DFT results

In7GaGeP7 [P1, no. 1], distant dopant pair by r2SCAN+D3(BJ) => pair interaction energy E_int (negative values indicate attraction) 0.031 eV